First-principles data

We ran r²SCAN on ordered Ga₀.₈₇₅Al₀.₁₂₅P (space group F-43m) and found that its static dielectric constant for point-charge screening is 11.2.
When KTeF₅ (space group Pbcm) is calculated with r²SCAN, the static dielectric constant for point-charge screening is 4.4.
When ordered SrSe₀.₂₅S₀.₇₅ (space group C2/m) is calculated with r2SCAN+rVV10, the static dielectric constant for point-charge screening is 10.2.
We ran r2SCAN+rVV10 on AlZnSbTe (space group Pmn2₁) and found that its static dielectric constant for point-charge screening is 11.1.
When ordered BeTe₀.₆Se₀.₄ (space group C2) is calculated with r2SCAN+rVV10, the static dielectric constant for point-charge screening is 8.0.
We ran r2SCAN+rVV10 on Bi₂Sr₂S₅ (space group P-3m1) and found that its static dielectric constant for point-charge screening is 27.3.
We ran r2SCAN+rVV10 on HgBeTe2 (space group I-42d) and found that its static dielectric constant for point-charge screening is 14.7.
We ran r2SCAN+rVV10 on Zr₃Ba₂S₈ (space group C2/m) and found that its static dielectric constant for point-charge screening is 19.3.
When Ca₆N₂Te₃ (space group R-3c) is calculated with r2SCAN+rVV10, the static dielectric constant for point-charge screening is 13.8.
We ran r²SCAN on corundum-type Nb₂Mg₄O₉ and found that its static dielectric constant for point-charge screening is 13.0.
When Al5Sb3Te3 (space group Pmm2) is calculated with r2SCAN+rVV10, the static dielectric constant for point-charge screening is 10.4.
When CuBiTe₂ (space group P3m1) is calculated with r2SCAN+rVV10, the static dielectric constant for point-charge screening is 80.1.
When VCuRb₂S₄ (space group Fddd) is calculated with r²SCAN, the static dielectric constant for point-charge screening is 7.2.
When InBiO₃ (space group Pna2₁) is calculated with r²SCAN, the static dielectric constant for point-charge screening is 38.7.
We ran r²SCAN on TaCuK₂Se₄ (space group Fddd) and found that its static dielectric constant for point-charge screening is 8.2.
We ran r²SCAN on MoLa₆O₁₂ (space group R-3) and found that its static dielectric constant for point-charge screening is 30.8.
We ran r²SCAN on CaAlF5 (space group P21/c) and found that its static dielectric constant for point-charge screening is 6.0.
When NaY(SO4)2 (space group I-4) is calculated with r²SCAN, the static dielectric constant for point-charge screening is 10.7.
We ran r2SCAN+rVV10 on karrooite (MgTi2O5) (space group Cmcm) and found that its static dielectric constant for point-charge screening is 22.3.
When LiNbO3-type TaLiO₃ is calculated with r²SCAN, the static dielectric constant for point-charge screening is 37.3.
We ran r²SCAN on TiSi₂O₆ (space group C2/c) and found that its static dielectric constant for point-charge screening is 8.8.
When ordered Mg₀.₇₅Hg₀.₂₅Te (space group P-43m) is calculated with r2SCAN+rVV10, the static dielectric constant for point-charge screening is 10.0.
We ran r²SCAN on Mg₆Se₅S (space group C2/m) and found that its static dielectric constant for point-charge screening is 17.1.
We ran r2SCAN+rVV10 on BeZn₃Te₄ (space group I-42m) and found that its static dielectric constant for point-charge screening is 9.9.